Simulation summary

Within mBEEF, Ti$_2$W$_2$Co$_2$NiPt (space group No. 65) (+1% biaxial strain in the (001) plane) is found to have a N(E) within ~0.2 eV of E$_F$ of 0.879 states/eV per atom.